Computed values

[DFT-HSE06] In2AlGaN2Sb2 [Pm]: atomic volume = 22 Å^3/atom
[DFT (LDA)] Ti2MoGeSi5 [C2]: atomic volume = 14 Å^3/atom